Ir(CH2CHCH2)3* + O* → Ir(CH2CHCH2)2(CH2CCH2)* + OH* on Ir(211) (7.7 O/nm² precoverage) (1.82 nm² cell) was studied in rev-vdW-DF2 (remark: the surface itself rearranges; the layer rearranges into a higher form than its reference, and a lower one may exist), where its C-H distance in the transition state (breaking bond) equals 1.41 Å, its H-O distance in the transition state (forming bond) equals 1.21 Å, its magnitude of the transition state's imaginary frequency (rigid slab) equals 1440 cm-1, its net Bader charge on the adsorbate in the transition state equals -0.36 e and its zero-point correction to the forward barrier equals -0.17 eV.